| crystal | space group | system | functional | a-axis lattice constant [angstrom] | cell length c [angstrom] | average distance from the dopant site to its 12 nearest neighbors [angstrom] | relative change in mean atomic volume [%] |
|---|---|---|---|---|---|---|---|
| CoRh | P-6m2, No. 187 | point defect Pd_Co, 8.33% Pd doping | DFT (PBE) | 2.665 | 4.237 | 2.683 | 1.341 |